Computed values

Q: What does DFT-PBEsol give for MgAg₆Al (space group P-6m2)?
A: The lowest optical phonon at the zone centre (negative if imaginary) is 55.74 cm⁻¹, the resistivity from phonons at 300 K (in the basal plane) is 6.882 μΩ cm, the resistivity from phonons at 300 K (along c) is 4.549 μΩ cm, the electron-phonon coupling constant λ is 0.264 and the electrons' mean free path at 300 K is 20.21 nm.

Task: estimate the PET-OMat-S (machine-learned potential) result for B5N2P2Sb (space group R3m).
Answer: lowest optical phonon at the zone centre (negative if imaginary) 90.33 cm⁻¹